DFT results

## IrF₆ on B/Ir(211) at an B precoverage of 3.7 atoms/nm², cell cross-section 1.09 nm^2
rev-vdW-DF2 results
remark: this method missed its lab check on clean surfaces
adsorption energy ΔE_ads (exothermic negative): -4.23 eV

## Hf(NEtMe)4 adsorbed on bare Ta(110), coverage 0.81 per nm², intact
r2SCAN+rVV10 results
remark: this method missed its lab check
adsorbate binding energy Eb (more negative = stronger binding): -3.45 eV

## Co(CO)₃(NO)(ads) on (Al,Co)-terminated CoAl(110) with CH₃(ads) already present at 4.4 nm⁻², cell cross-section 0.91 nm^2
RPBE//rev-vdW-DF2 results
remark: the same calculation in rev-vdW-DF2 missed its lab check on clean surfaces; the layer rearranges into a higher form than its reference, and a lower one may exist
adsorption energy ΔE_ads (exothermic negative): -0.42 eV

## NH₃ on I/Mo(321) at an I precoverage of 6.3 atoms/nm², cell cross-section 1.11 nm^2
rev-vdW-DF2 results
remark: this method missed its lab check on clean surfaces
adsorption energy ΔE_ads (exothermic negative): -1.00 eV
adsorption energy relative to that on the clean surface (positive = destabilized): 0.18 eV

## CO adsorbed on Al/Rh-terminated RhAl(110) precovered with 4.0 Cl per nm², 1.01 nm² cell
optB88-vdW//rev-vdW-DF2 results
remark: the same calculation in rev-vdW-DF2 missed its lab check on clean surfaces
adsorption energy ΔE_ads (exothermic negative): -1.70 eV
adsorption energy relative to that on the clean surface (positive = destabilized): 0.11 eV

## SiMe4 adsorbed on bare GaN(10-10), coverage 1.01 per nm², intact
ωB97M-V//r2SCAN+rVV10 results
remark: not checked against measurements
adsorbate binding energy Eb (more negative = stronger binding): -0.83 eV

## PH₃ adsorbed on graphite(0001), adsorbed without dissociation, 0.77/nm²
r2SCAN+rVV10 results
remark: not checked against measurements
adsorbate binding energy Eb (more negative = stronger binding): -0.20 eV

## ZrCl₄/β-Si₃N₄(0001) with 6.0 nm⁻² Si–H and 6.0 nm⁻² NH, adsorbed without dissociation, 0.67/nm²
HSE06-D3//r2SCAN+rVV10 results
remark: not checked against measurements
adsorbate binding energy Eb (more negative = stronger binding): -0.90 eV

## SiH₃Cl adsorbate on a tetragonal MoSi₂(112) slab with Si termination and a pre-existing Cl adlayer of 8.1 atoms nm⁻², cell cross-section 1.24 nm^2
r2SCAN+rVV10//rev-vdW-DF2 results
remark: the same calculation in rev-vdW-DF2 missed its lab check on clean surfaces; the surface itself rearranges; the layer has a lower arrangement that the search missed; may include a further rebuilding of the surface
adsorption energy ΔE_ads (exothermic negative): -0.35 eV
adsorption energy relative to that on the clean surface (positive = destabilized): 0.00 eV

## MeCp-precovered Ru(0001) (1.9 ligands/nm²) with adsorbed HI, cell cross-section 1.59 nm^2
rev-vdW-DF2 results
remark: this method missed its lab check on clean surfaces
adsorption energy ΔE_ads (exothermic negative): -0.79 eV

## iPrOH adsorbed on Si(111), with one Cl on each top Si atom, adsorbed without dissociation, 0.87/nm²
HSE06-D3//r2SCAN+rVV10 results
remark: not checked against measurements
adsorbate binding energy Eb (more negative = stronger binding): -0.26 eV

## Si₂H₆ adsorbate on Co/Si-terminated CoSi(100) with a preadsorbed iPr-amd density of 1.3 nm⁻², 1.56 nm² cell, iPr-amd: N,N'-diisopropylacetamidinate
rev-vdW-DF2 results
remark: this method missed its lab check on clean surfaces; it may split as it lands
adsorption energy ΔE_ads (exothermic negative): -2.23 eV

## otherwise bare IrO₂(110) slab with adsorbed methanol, adsorbed without dissociation, 0.83/nm²
r2SCAN+rVV10 results
remark: this method missed its lab check; the thin slab distorts
adsorbate binding energy Eb (more negative = stronger binding): -2.24 eV

## atomic Cl adsorbed on Si-terminated PtSi(011) (axes b < a < c) precovered with 3.8 CH3 per nm², 1.58 nm² cell
RPBE//rev-vdW-DF2 results
remark: the same calculation in rev-vdW-DF2 missed its lab check on clean surfaces
adsorption energy ΔE_ads (exothermic negative): -3.53 eV
adsorption energy relative to that on the clean surface (positive = destabilized): -0.05 eV

## CoCp2 adsorbed on fluorinated bixbyite Y2O3(111), with 3.1 bridging F per nm², adsorbed without dissociation, 0.52/nm²
ωB97M-V//r2SCAN+rVV10 results
remark: not checked against measurements
adsorbate binding energy Eb (more negative = stronger binding): -1.29 eV

## Hf(NMe2)4 adsorbed on AlN(10-10), with one F on each top Al and one H on each top N, adsorbed without dissociation, 1.08/nm²
rev-vdW-DF2//r2SCAN+rVV10 results
remark: not checked against measurements
adsorbate binding energy Eb (more negative = stronger binding): -0.62 eV